According to PBEsol+DMFT, a substitutional Ru impurity at the Al site (Ru_Al) in chalcopyrite silver aluminum telluride (1 of 10 replaced) has a largest lasting moment of a d shell in the paramagnet of 0.759 μB and a largest instantaneous moment of a d shell of 1.558 μB. At the DFT (LDA) level, a substitutional Br impurity at the S site (Br_S) (site 4 of 6) in P2S6SbTl (P2_1) (1 of 24 replaced) (remark: doubtful: it includes the strain energy of another functional's geometry) shows a substitution energy of 0.6 eV. At the DFT (r2SCAN) level, a substitutional N impurity at the O site (N_O) in Cl5Fr2OW (I4mm) (1 of 4 replaced) shows a density of states within about 0.4 eV of the Fermi level of 0.282 states/eV per atom. According to PBEsol+DMFT, the AgNiSe3 (010) surface (C2/m) (11.6 Å thick layer) has a largest lasting moment of a d shell in the paramagnet of 0.393 μB, a largest instantaneous moment of a d shell of 1.085 μB and a mass enhancement of the quasiparticles of 1.392. According to r2SCAN+D3(BJ)-ATM, a substitutional Zn impurity at the Al site (Zn_Al) (site 2 of 2) in Al3GeV12 (Pmmm) (1 of 6 replaced) has a density of states within about 0.4 eV of the Fermi level of 1.280 states/eV per atom. According to MACE-MPA-0 (machine-learned potential), the Ni5PdPt4 (101) surface (P4/mmm) (10.6 Å thick layer) (remark: doubtful: the cells may differ in a second way, such as a distortion that only some of them made, so their differences needn't come from the stated change) has a surface energy of 2.0 J/m2. According to DFT (r2SCAN), Mo substituting for Ga in rock-salt GaN (Fm-3m) (1 in 27) has a net spin moment of the cell of 3 μB and a largest spin moment on one atom of 1.916 μB. At the DFT (LDA) level, B4Fe3Pt (Imm2) shows a density of states within about 0.4 eV of the Fermi level of 0.673 states/eV per atom, a spin polarisation near the Fermi level of -55.75 % and a largest spin moment on one atom of 1.242 μB. At the DFT (r2SCAN) level, a neutral H interstitial in Na2ThF6 (P321) (27-atom cell) shows a largest shift of a host atom of 0.784 Å. According to DFT (PBEsol), the BaFeO5Sr2 (010) surface (Immm) (8.8 Å thick layer) has a net moment of 0.4 μB/atom. According to hybrid DFT (HSE06), a neutral Cr vacancy in Nb2Cr (I4/mmm) (27-atom cell) has a density of states within about 0.4 eV of the Fermi level of 0.702 states/eV per atom. At the DFT (r2SCAN) level, a substitutional Se impurity at the S site (Se_S) in NbS (niobium monosulfide) (P-6m2) (5.56% Se doping) shows a density of states within about 0.4 eV of the Fermi level of 0.581 states/eV per atom.